Simulation summary

r²SCAN+D3(BJ) run on HfZr2SnSe8 (space group P-3m1, No. 164), In(Hf) center, on 1 of 4 sublattice sites finished: cell parameter a = 3.799 Å, c lattice constant = 24.59 Å, ⟨d⟩ from the doped site to its 6 NNs = 2.743 Å, ΔV_atom/V_atom = -0.251 %
DFT-r2SCAN run on NbAu (space group Cmme, No. 67) finished: cell parameter a = 3.663 Å, unit-cell edge length b = 4.328 Å, c lattice constant = 8.913 Å
DFT-r2SCAN run on HfZrCN (space group P3m1) finished: cell parameter a = 3.215 Å, c lattice constant = 11.01 Å
DFT-r2SCAN run on Y6GaTe5 (space group C2/m, No. 12) finished: cell parameter a = 7.551 Å, unit-cell edge length b = 13.01 Å, c lattice constant = 7.528 Å, volumetric mass density = 5.911 g/cm^3, mean nearest-neighbour distance = 2.948 Å, conventional unit cell angle β = 109.5 °
DFT-r2SCAN run on orthorhombic SrCuO2, Sc(Sr) center, on 1 of 8 sublattice sites finished: cell parameter a = 3.574 Å, unit-cell edge length b = 15.81 Å, c lattice constant = 3.958 Å, ⟨d⟩ from the doped site to its 7 NNs = 2.377 Å, ΔV_atom/V_atom = -2.029 %
DFT-r2SCAN run on Pt5Ag7 (space group Pm, No. 6) finished: cell parameter a = 8.055 Å, unit-cell edge length b = 2.811 Å, c lattice constant = 8.621 Å
r²SCAN+D3(BJ) run on γ-gallium selenide (space group R3m, No. 160), Cr(Se) center (site 1 of 2), on 1 of 14 sublattice sites finished: cell parameter a = 3.738 Å, c lattice constant = 23.15 Å, ⟨d⟩ from the doped site to its 3 NNs = 2.685 Å, ΔV_atom/V_atom = -4.811 %
DFT-HSE06 run on wurtzite-stannite Cu2CdSiS4, Bi(Cu) center, Bi doping level: 12.5% finished: cell parameter a = 7.602 Å, unit-cell edge length b = 6.640 Å, c lattice constant = 6.472 Å, ⟨d⟩ from the doped site to its 4 NNs = 2.752 Å, ΔV_atom/V_atom = 4.748 %